zinc-blende GaSb (F-43m), Zn on Ga's site next to interstitial H, charge 0, C3v symmetry | RPBE at r2SCAN's lattice | bond length r(H–Sb) at the defect centre (64-site cell, one-point Brillouin-zone sampling): 1.760 Å